Calculations on a surface Hf atom (bonded to 5 O, and to 2 Cl of the adsorbate; 0.8 Å below the adsorbate-free surface's top heavy atom) beside intact adsorbed TaCl5 on pristine monoclinic HfO₂(001) (surface coverage 0.95 nm⁻²) with r²SCAN ΔSCF on r²SCAN+rVV10 geometries (remark: its lab check passed, but had no case like this; the surface is metastable, as it has a lower form; at best metastable, as a reacted form is lower; less sure for a transition metal in a compound) yield an EB(Hf 4f7/2) − EB(substrate Hf 4f7/2) of 0.21 eV, an initial-state component of the Hf 4f7/2 binding energy shift with respect to the substrate line of 0.16 eV and a Hf 4f7/2 final-state shift vs. the substrate line of 0.05 eV.